Formula	Symmetry	Theory	Magnetic moment per atom [Bohr magnetons per atom]
Al6C3N2	R-3m	r2SCAN+rVV10	0.00